Compound	Space group	System	Method	Surface formation energy [J m⁻²]
tetragonal Ni$_5$SiB(211) surface	P4/nbm	no spin	r2SCAN meta-GGA	2.40